{"compound": "amorphous InGaZnO4 (cooled at 3 K/ps)", "system": "11 O atoms (those within 4 Å of the defect) at an O vacancy (charge 0; the missing O was bonded to 3 In and 1 Zn; nearest metals In at 1.4 Å, In at 2.0 Å, In at 2.7 Å, Zn at 2.7 Å and Ga at 3.1 Å)", "method": "DFT-r2SCAN", "remark": "not checked against measurements; a learned potential made the glass; it may ionize in a larger cell", "mean initial-state O 1s binding-energy shift (relative to the same atoms without the defect) [eV]": 0.10}
{"compound": "reactant complex of the gas-phase abstraction Pt(acac)2 + OH → Pt(CH3C(O)CHC(CH2)O)(acac) + H2O", "system": "doublet; acac: acetylacetonate", "method": "ωB97X-D3(BJ)", "C-H distance (bond that the reaction breaks) [Å]": 1.10, "C-H Mayer bond order (bond that the reaction breaks)": 0.95, "O-H distance (bond that the reaction forms) [Å]": 3.37, "O-H Mayer bond order (bond that the reaction forms)": 0.00}